We ran r2SCAN+rVV10 with HSE06 band edges on PrPt$_{2}$(110) [Fd-3m] on Li$_{3}$Sb(110) [Fm-3m], lattice match 3 (remark: this method failed a lab check: a barrier's change between two metals on one substrate; 4f levels left out) and found that its n-SBH is 0.768 eV and its p-SBH is 0.260 eV. We ran r2SCAN+rVV10 with HSE06 band edges on NiSi$_{2}$(110) [Fm-3m] on AlP(110) [F-43m] (remark: this method failed a lab check: a barrier's change between two metals on one substrate) and found that its n-SBH is 0.512 eV and its p-SBH is 1.75 eV. We ran r2SCAN+rVV10 with HSE06 band edges on CuTe(001) [Pmmn] on HfO$_{2}$(111) [P2$_{1}$/c] (remark: this method failed a lab check: a barrier's change between two metals on one substrate) and found that its n-SBH is 2.63 eV and its p-SBH is 3.03 eV. We ran r2SCAN+rVV10 with HSE06 band edges on Fm-3m Al(100) on F-43m AlSb(100), fit 2 (remark: this method failed a lab check: a barrier's change between two metals on one substrate) and found that its n-SBH is 1.10 eV and its p-SBH is 0.457 eV. We ran r2SCAN+rVV10 with HSE06 band edges on YSi$_{2}$(10-11) [P6/mmm] on AlN(10-10) [P6$_{3}$mc], lattice match 2 (remark: this method failed a lab check: a barrier's change between two metals on one substrate) and found that its n-SBH is 2.49 eV and its p-SBH is 3.15 eV. When P63/mmc Ru(0001) on R-3m Sr3V2O8(0001) is calculated with r2SCAN+rVV10 with HSE06 band edges (remark: this method failed a lab check: a barrier's change between two metals on one substrate), the n-SBH is 0.921 eV and the p-SBH is 4.31 eV. We ran r2SCAN+rVV10 with HSE06 band edges on Ga(111) [Cmce] on C(110) [Fd-3m], lattice match 4 (remark: this method failed a lab check: a barrier's change between two metals on one substrate) and found that its n-SBH is 4.32 eV and its p-SBH is 0.980 eV. When Ti$_{8}$C$_{5}$(01-12) [R-3m] on Xe(100) [Fm-3m] is calculated with r2SCAN+rVV10 with HSE06 band edges (remark: this method failed a lab check: a barrier's change between two metals on one substrate), the n-SBH is 1.58 eV and the p-SBH is 5.39 eV.